{"compound": "initially bare AlN(10-10) after substitution of 2.2 N per nm², each by 3 Br", "system": "reaction N(surface) + 3 HBr(g) → 3 Br(surface) + NH3(g), 0.93 nm² supercell", "method": "HSE06//r²SCAN+rVV10", "remark": "not checked against measurements", "coverage-averaged reaction energy, 0 → this coverage [eV]": -4.36, "avg. reaction energy, initial coverage 1.1 nm⁻², final coverage as stated [eV]": -4.03}
{"compound": "Ti(OiPr)4 adsorbed on bare W(110)", "system": "undissociated, 0.67 molecules/nm²", "method": "vdW-DF2", "shortest Ti-W bond length between adsorbate and surface [Å]": 2.75}
{"compound": "bulk CaF₂ crystal", "space_group": "Fm-3m", "system": "etch reaction CaF2(s) + 2 Hacac(g) → Ca(acac)2(g) + 2 HF(g)", "method": "rev-vdW-DF2//r²SCAN+rVV10", "remark": "only r2SCAN+rVV10 has a lab check's verdict", "overall energy of reaction per atom etched [eV]": 3.13}
{"compound": "In₂O₃ in the amorphous state", "system": "metal with a share of the trapped electrons at an O vacancy holding one H (charge -1; with two electrons trapped on metals)", "method": "HSE06 ΔSCF on r²SCAN geometries", "remark": "not checked against measurements; a learned potential made the glass; without the cell's charged background, about 0.2 eV higher per unit of positive charge; most sites may ionize in a larger cell; some sites include a lasting rearrangement of the glass; most sites are probably less stable than at charge +1", "mean In 3d core-level binding-energy shift over 5 In sites (relative to the In mean in the defect-free film) [eV]": -0.40, "min. ΔBE(In 3d) (5 In sites, vs. mean In BE of the defect-free film) [eV]": -0.68, "In 3d BE shift vs. the defect-free film's In mean (highest of 5 sites occupied by In) [eV]": -0.08}
{"compound": "Y3In5", "space_group": "Cmcm", "system": "r2SCAN structure, axes b < a < c", "method": "r²SCAN+SOC + Boltzmann transport with a constant mean free path", "remark": "the same calculation in r2SCAN missed its lab check; the mean Hall coefficient's sign depends on the scattering that is assumed", "low-field ordinary Hall constant at 295 K for a field applied along the a direction (positive if hole-like) [×10⁻¹⁰ m³/C]": 1.53, "ordinary Hall coefficient R0 at 295 K in a weak field parallel to b (negative for electron-like carriers) [×10⁻¹⁰ m³/C]": -1.10, "weak-field ordinary Hall constant at 295 K for a c-axis field (positive if hole-like) [×10⁻¹⁰ m³/C]": 0.668, "295 K ordinary Hall coeff. (low field, avg. over directions, − for electrons, + for holes) [×10⁻¹⁰ m³/C]": 0.364}
{"compound": "β-Si3N4(0001) with 6.0 OH and 6.0 NH per nm²", "system": "ordered monolayer of the silanetriol C4H12O3Si (O-H* + R-Si(OH)3 → O-Si(OH)2R* + H2O, R = butyl)", "method": "rev-vdW-DF2", "remark": "not checked against measurements; the silanes aren't cross-linked; a small difference, which magnifies errors", "reaction energy per additional molecule as coverage goes from 2.00 to 4.00 nm⁻² (negative if favourable) [eV]": -0.6}
{"compound": "α-cristobalite SiO2(101) with 4.9 single silanols per nm²", "system": "reaction O-Zr(NMe2)3* → O-Zr(NMe2)(NMeCH2)* + HNMe2 (hydrogen transfer between ligands; following O-H* + Zr(NMe2)4 → O-Zr(NMe2)3* + HNMe2; the grafted Zr is bonded to one O and one OH of the surface), 1.63 nm² cell", "method": "transition-state theory on HSE06-D3(BJ)//r²SCAN+rVV10", "remark": "not checked against measurements; a lower path may exist", "log10 k (k in s⁻¹) at 100 °C": -4.2, "log10 k (k in s⁻¹) at 200 °C": -0.7, "log10 k (k in s⁻¹) at 300 °C": 1.6, "log10 k (k in s⁻¹) at 400 °C": 3.2}
{"compound": "interstitial hydrogen in amorphous gallium zinc oxide (Ga:Zn = 2:1)", "method": "r2SCAN", "remark": "a learned potential made the glass; not checked against measurements; leaves out levels buried in the valence band; some of its traps are shallow in r2SCAN, and may ionise in a larger cell", "standard deviation over sites of the filled Kohn-Sham defect level (charge -1, as a hydroxyl beside two trapped electrons) [eV]": 0.37}
{"compound": "ordered Ga₀.₁₂₅Al₀.₈₇₅N", "space_group": "Cm, monoclinic", "system": "point defect P_N, ordered alloy, substitution at a 2a site surrounded by 3 aluminum and 1 gallium atoms, on average 1.91 Å away", "method": "HSE06", "remark": "a further charge may be stable", "highest stable charge state [e]": 6, "minimum stable charge q_min [e]": 0.00}
{"compound": "amorphous indium gallium zinc oxide with an atomic ratio of In:Ga:Zn = 3:1:1", "system": "In atom (bonded to 5 O at 2.10 to 2.20 Å), undefected host, quenched structure no. 2", "method": "r2SCAN", "remark": "such values missed their lab check, which had only other elements; a learned potential made the glass", "¹¹⁵In quadrupole coupling C_Q (eQV_zz/h) [MHz]": -215, "quadrupolar asymmetry parameter ηQ": 0.49}
{"compound": "fluorinated α-Al₂O₃(0001) with 15.3 F/nm²", "system": "reaction Al(OH)* + 2 F* → Al vacancy + AlF2(OH)(g) at a top Al atom (originally bonded to 3 O and 3 F), 1.37 nm² supercell", "method": "RPBE//r²SCAN+rVV10", "remark": "not checked against measurements", "desorption energy of the volatile etch product [eV]": 2.50}
{"compound": "rearranged form of fluorinated monoclinic HfO2(-111), with F, after replacing 4.6 O per nm² by 2 F each", "system": "reaction O(surface) + F2(g) → 2 F(surface) + 1/2 O2(g), 1.31 nm² cell", "method": "RPBE//r²SCAN+rVV10", "remark": "not checked against measurements; a rebuilt layer, which a real surface needn't reach", "coverage-averaged reaction energy, 0 → this coverage [eV]": -4.13}
{"compound": "Ni1 Si2", "system": "type A step (close-packed edge, {100}-type riser) between (111) terraces, structure: fluorite (C1), reconstruction: none, terrace termination: full Si-Ni-Si layer, step height: one layer, vicinal surface: (335), terrace width: 12.1 Å, edge termination: third lowest in PBEsol energy at mid-range μ, least coordinated atom: Ni (CN 4), Si deficiency relative to bulk and terraces: 1 per period", "method": "LDA on rescaled PBEsol geometries", "remark": "rough, as it depends on the slab's thickness; such dipoles came out smaller than the few measured ones", "electric dipole moment of one repeat length of step (positive for work function change ΔΦ < 0) [D]": 0.014}
{"compound": "a shorted capacitor of wurtzite AlN (0001) between Ir(111) electrodes", "system": "8 cation planes thick, fcc Ir strained to fit the film, abrupt single-domain model, planes counted from the interface that the polarization points away from", "method": "r²SCAN+rVV10", "remark": "not checked against measurements", "out-of-plane polar off-centering of cations relative to anions in cation plane 7 [Å]": 0.59, "out-of-plane polar off-centering of cations relative to anions in cation plane 8 [Å]": 0.63}
{"compound": "gas-phase dissociation W(NMe2) → W + NMe2", "method": "ωB97M-V//ωB97X-D3(BJ)", "remark": "not checked against measurements; includes a large, rough spin-orbit shift; a ground state's spin is unsure", "0 K bond dissociation energy [eV]": 3.60}
{"compound": "neutral N atom interacting with a neutral Au atom in vacuum", "system": "lowest-lying state found, measured from the free-atom dissociation limit", "method": "scalar-relativistic PBE0", "remark": "not checked against measurements", "potential energy of interaction with the atoms 0.5 Å apart [eV]": 856.8, "potential energy of interaction with the atoms 0.6 Å apart [eV]": 471.5, "potential energy of interaction with the atoms 0.7 Å apart [eV]": 264.2, "potential energy of interaction with the atoms 0.8 Å apart [eV]": 151.8, "potential energy of interaction with the atoms 0.9 Å apart [eV]": 89.05, "potential energy of interaction with the atoms 1 Å apart [eV]": 52.55}
{"compound": "Sc(CH3NC(CH3)NCH2) adsorbed on Al/Sc-terminated Al3Sc(111) precovered with 12.1 N per nm²", "system": "1.16 nm² cell", "method": "rev-vdW-DF2", "remark": "the surface itself rearranges; the layer rearranges into a lower form than its reference; the layer has a lower arrangement that the search missed; may include a further rebuilding of the surface", "d_min(Sc_ads-Sc_surf) [Å]": 2.72, "minimum adsorbate–surface Sc–Al distance [Å]": 3.18, "minimum adsorbate–surface C–Al distance [Å]": 2.01, "minimum adsorbate–surface N–Al distance [Å]": 2.13, "maximum C-N bond length within the adsorbate [Å]": 1.51, "C–C bond length in the adsorbate [Å]": 1.50}
{"compound": "the reaction CHCHCHCHC* → CHCHCHCH* + C* on Si-terminated tetragonal MoSi2(112)", "method": "r²SCAN+rVV10//rev-vdW-DF2", "remark": "the same calculation in rev-vdW-DF2 missed its lab check; the surface itself rearranges; the barrier may be too low, as DFT didn't follow the whole path; the saddle is mainly another motion than the bond's breaking", "transition-state energy relative to the adsorbed reactant [eV]": 2.61}
{"compound": "reaction Hhfac* → hfac* + H* on Ru(0001)", "system": "Hhfac: hexafluoroacetylacetone (enol), hfac: hexafluoroacetylacetonate", "method": "harmonic transition-state theory on rev-vdW-DF2", "remark": "this method missed its lab check on barriers", "log10 kf(200 °C) in s⁻¹": 7.0, "log10 kf(300 °C) in s⁻¹": 8.1, "log10 kf(400 °C) in s⁻¹": 8.8, "lg(k_rev/s⁻¹) at 300 °C, site-normalised, unit coverages": 2.8, "reactive sticking coefficient at 300 °C (log10)": 0.0}
{"compound": "Hf₀.₅Zr₀.₅O₂:Bi (Pca2₁, 12.5% cation-site substitution, 3.12% of O sites vacant for charge balance)", "system": "fully relaxed, single Hf₁₄Zr₁₄Bi₄O₆₂ SQS", "method": "HSE06", "remark": "not checked against measurements", "calculated band-gap energy (counting any defect levels) [eV]": 3.79}
{"compound": "Pd3P", "space_group": "Pnma", "system": "r2SCAN structure, axes c < a < b", "method": "r²SCAN + Boltzmann transport with a constant mean free path", "remark": "this method missed its lab check; the bands' parts of the mean Hall coefficient nearly cancel, so unequal scattering could change even its sign", "low-field ordinary Hall constant at 295 K for a field applied along the a direction (positive if hole-like) [×10⁻¹⁰ m³/C]": 0.707, "ordinary Hall coefficient R0 at 295 K in a weak field parallel to b (negative for electron-like carriers) [×10⁻¹⁰ m³/C]": -1.73, "weak-field ordinary Hall constant at 295 K for a c-axis field (positive if hole-like) [×10⁻¹⁰ m³/C]": -0.969, "295 K ordinary Hall coeff. (low field, avg. over directions, − for electrons, + for holes) [×10⁻¹⁰ m³/C]": -0.664}
{"compound": "clean NiAl(110)", "system": "Al atom (bonded to 3 C, and to 2 Ni and Al of the surface) of intact adsorbed AlMe3, at a coverage of 1.08/nm²", "method": "RPBE ΔSCF on r²SCAN+rVV10 geometries", "remark": "its lab check passed, but had no case like this", "ΔEB(Al 2p3/2) relative to the substrate line [eV]": -0.06}
{"compound": "amorphous Ga-Zn oxide (Ga:Zn = 1:1)", "system": "Ga atom (bonded to 5 O at 1.87 to 2.00 Å), defect-free, quenched sample 2", "method": "HSE06 on r²SCAN geometries", "remark": "such values missed their lab check; a learned potential made the glass", "⁷¹Ga quadrupole coupling C_Q (eQV_zz/h) [MHz]": 19.1}
{"compound": "a C dangling bond (backed by three Si) near the interface of SiO2 on the polar faces of 4H-SiC", "system": "0.9 Å into the 4H-SiC from interface 2, the C face, (000-1), of 4H-SiC against SiO2", "method": "HSE06", "remark": "one site in one model; one charge is only metastable; this method failed its lab check", "trap energy ET − EV for the +1/0 transition, with EV of 4H-SiC [eV]": -0.13}